DFT results

Calculations on the recoil ejection of F from the surface of F-substituted Cl:Si(100)-(2×1) (0.8 F/nm² replacing Cl, originally one Cl per dimer atom) (kick along the outward normal to the F atom, which has 1 F-Si bond to the surface and lies 0.44 Å below the highest atom, 1.18 nm² cell at 0 K) with r2SCAN meta-GGA yield a length of its F-Si bond to the surface (before the kick) of 1.61 Å and a Bader charge of the kicked F (before the kick) of -0.85 e.